Calculated properties

Calculations on a silicon-for-antimony substitution (Si(Sb)) in aluminum antimonide (AlSb) with DD-RSH-CAM + a hydrogenic model with r2SCAN's band mass (remark: spin-orbit coupling matters here, and is left out; this method missed its lab check) yield a transition level above valence band (0/-1) of 0.06 eV and a transition level below conduction band (0/-1) of 1.74 eV.
With DFT (PBEsol), we obtain for strontium-doped TiO2 anatase with interstitial hydrogen (1 Sr in place of Ti and 2 H_int in 16 formula units) (energetically preferred among sampled configurations, mechanically free, C2 structure, axes a ≤ b of the anatase parent cell) (remark: the same calculation in r2SCAN+rVV10 missed its lab check) a soft-mode frequency along a of 250 cm-1, a soft-mode frequency along b of 250 cm-1, a soft-mode frequency along c of 281 cm-1, a soft-mode share of the ionic permittivity along a of 0.24, a soft-mode share of the ionic permittivity along b of 0.24 and a soft-mode share of the ionic permittivity along c of 0.16.
With rev-vdW-DF2//r2SCAN+rVV10, we obtain for MoCl5 adsorbed on a full inhibitor layer of methanesulfonic acid (bound by MeSO3H + NH2* → CH3SO3* + NH3; 3.4 per nm²) on amorphous Si3N4 with surface densities of 4.3 NH2 and 4.3 NH per nm² (slab cell with a surface area of 1.16 nm²) (remark: not checked against measurements; one patch of a glass that a learned potential made; the slab has a lower form) a molecular adsorption energy (negative if bound) of -0.66 eV.
Calculations on a surface W atom (bonded to 10 W, and to C and Ru of the adsorbate; 0.1 Å above the adsorbate-free surface's top heavy atom) beside intact adsorbed Ru(EtCp)2 on bare W(110) slab (areal coverage of 0.88 per square nanometer) with PBEsol ΔSCF on r2SCAN+rVV10 geometries (remark: its lab check passed, but had no case like this; partly dissociated, with a bond stretched by over 18%) yield a core-level W 4f7/2 binding energy (from the Fermi level, calibrated to one measured line) of 31.35 eV and a core-level W 4f7/2 binding-energy shift (relative to the substrate's own line) of -0.04 eV.
Calculations on a Zn atom (bonded to 4 O; 2.35 Å from the defect) at interstitial H (charge +1; as a hydroxyl; nearest metals Ga at 2.2 Å, Zn at 2.3 Å, Zn at 2.4 Å, In at 3.1 Å and Ga at 3.1 Å) in a-InGaZnO4 (low density, 4.75 g/cc) with HSE06 on r2SCAN geometries (remark: such values missed their lab check; a learned potential made the glass; includes a lasting rearrangement of the glass) yield a quadrupole coupling C_Q of ⁶⁷Zn of 12.3 MHz.
With transition-state theory on optB88-vdW//r2SCAN+rVV10 (no better than guessing on published processes), we obtain for the initial uptake of tetrakis(dimethylamido)molybdenum after the inhibitor aniline (100 Pa; a full layer wherever it stays) on bare TiN(100) surface versus an amorphous Al2O3 surface with 7.2 OH per nm² (p_precursor = 10 Pa) (remark: r2SCAN+rVV10 missed its lab check on sticking probabilities; first steps on ideal surfaces, not a film's selectivity; one patch of a glass that a learned potential made; the slab has a lower form; this approach missed its lab check on selectivity; uptake on TiN(100) is rough) a log10 of the uptake rate on TiN(100) over that on Al2O3 (150 °C) of -52.1.
With HSE06 at r2SCAN's lattice, we obtain for a carbon–fluorine defect pair (C(O)–F(i)) in low quartz (silica) (charge -1, C1 symmetry, local vibrational mode: the only one, shared by the defect's F and C, in a phonon gap) (remark: its lab check passed, but had no case like this) a harmonic wavenumber of 1033 cm-1.
With RPBE//r2SCAN+rVV10, we obtain for aniline adsorbed on Mo(110) (clean surface) (slab cell with a surface area of 1.12 nm²) (remark: not checked against measurements) a molecular adsorption energy (negative if bound) of -1.28 eV.
Calculations on CH3CH(CH3)OH adsorbed on the Ru(0001) surface at an ethylbenzene precoverage of 1.3 nm⁻² (1.59 nm² cell, PhEt: ethylbenzene) with RPBE//rev-vdW-DF2 (remark: the same calculation in rev-vdW-DF2 missed its lab check on clean surfaces; the clean surface's cell may differ in width) yield a change in adsorption energy from the clean surface (positive if weaker) of 0.20 eV.
Calculations on an isolated pair of neutral Ne and Ga atoms (lowest electronic state found) with scalar-relativistic r2SCAN yield a highest occupied orbital energy (0.45 Å apart) of -3.58 eV, a highest occupied orbital energy (0.5 Å apart) of -4.10 eV, a highest occupied orbital energy (0.6 Å apart) of -4.02 eV, a highest occupied orbital energy (0.7 Å apart) of -3.49 eV, a highest occupied orbital energy (0.8 Å apart) of -3.67 eV and a highest occupied orbital energy (0.9 Å apart) of -3.14 eV.
With r2SCAN (VASP), we obtain for Si on Ge's site at the coherent twin boundary on (111) in Ge in Fd-3m (charge 0) a Bader charge of Si (on the site nearest the fault plane) of 0.3 e, a shortest Si-Ge distance (on the site nearest the fault plane) of 2.418 Å, a displacement of Si off its site (on the site nearest the fault plane) of 0.00 Å, a Bader charge of Si (far from the fault) of 0.3 e, a shortest Si-Ge distance (far from the fault) of 2.418 Å and a displacement of Si off its site (far from the fault) of 0.00 Å.
With ωB97M-V//ωB97X-D3(BJ), we obtain for gaseous NHF (name: fluorohydridonitrogen) a change in the anion's energy on relaxing from the neutral's geometry (the anion is in loosely held pieces) of -0.62 eV.
With ωB97M-V//r2SCAN+rVV10, we obtain for CF/Si(100)-p(2×2), clean surface with buckled dimers (coverage 0.85 per nm², reacted: split into C (on Si) and F (on Si), 1 C-F bond opened) (remark: the same calculation in r2SCAN+rVV10 missed its lab check; other products may be lower) a reactive adsorption energy from the gas (negative if exothermic) of -5.60 eV.
With ωB97M-V/SMD//B3LYP-D4, we obtain for the aqueous cleavage of the B-O bond of [B(OH)F2-OSiH3]⁻ (a cluster model of borosilicate glass) by H3PO4 (dissociative mechanism, 3 additional explicit waters, etchant concentration 1 mol/L) (remark: this method missed its lab check; rough, as its top isn't a saddle) a Gibbs energy barrier at 25 °C (largest rise from the reactants or any minimum reached first) of 60.5 kJ/mol, a log10 of the Eyring rate per bond in s⁻¹ (25 °C, 1 mol/L of etchant) of 2.2 and a log10 of the second-order Eyring rate constant per bond in L mol⁻¹ s⁻¹ (25 °C, dilute limit) of 2.2.
With DFT (PBEsol), we obtain for TiO2 with a rutile-type crystal structure ((101)-oriented film fully strained on RhO2, P21/c symmetry, axes of the ideal rutile cell) (remark: the same calculation in r2SCAN+rVV10 missed its lab check; r2SCAN+rVV10 missed a lab check of how strain shifts anatase's soft mode; undoped rutile TiO2 comes out much too soft) a soft-mode frequency along a of 83 cm-1, a soft-mode frequency along b of 133 cm-1, a soft-mode frequency along c of 83 cm-1, a soft-mode share of the ionic permittivity along a of 0.69, a soft-mode share of the ionic permittivity along b of 0.89 and a soft-mode share of the ionic permittivity along c of 0.68.
Calculations on a vacancy on the molybdenum sublattice (V(Mo)) in trimolybdenum silicide (Mo3Si) in Pm-3n, No. 223 with PBEsol + dilute-defect thermodynamics (remark: the same calculation in r2SCAN missed its lab check on diffusion in compounds) yield an effective (Arrhenius) formation energy at 300 °C (stoichiometric crystal) of 2.13 eV, an effective (Arrhenius) formation energy at 300 °C (0.2 at.% excess Mo) of 2.58 eV and an effective (Arrhenius) formation energy at 300 °C (0.2 at.% excess Si) of 1.67 eV.